## Fe2Al3Ga in C2, -0.5% biaxial strain in the (001) plane
CHGNet 0.3.0 (machine-learned potential) results
remark: without LO-TO splitting
highest optical phonon frequency at Γ: 370 cm-1

## intermetallic AuAgCu in No. 107
PET-OMAD-S (machine-learned potential) results
remark: without LO-TO splitting
highest optical phonon frequency at Γ: 200 cm-1